## La-Pd compound La7Pd3 (P63mc, no. 186)
r²SCAN results
density: 6.96 g/cm³
energy above competing phases: -16 meV/atom
cohesive energy: 4.52 eV/atom
states at Fermi level: 1.04 per eV per atom

## WSiO5 (P321)
r2SCAN+rVV10 results
density: 4.86 g/cm³
energy above competing phases: 60 meV/atom
cohesive energy: 6.50 eV/atom

## lithium yttrium copper phosphide (LiYCu2P2) (P-3m1, no. 164)
r²SCAN results
density: 5.27 g/cm³
energy above competing phases: -29 meV/atom
cohesive energy: 4.29 eV/atom
states at Fermi level: 0.05 per eV per atom

## CdIBr (P-3m1, no. 164)
r2SCAN+rVV10 results
density: 5.48 g/cm³
energy above competing phases: 16 meV/atom
cohesive energy: 2.28 eV/atom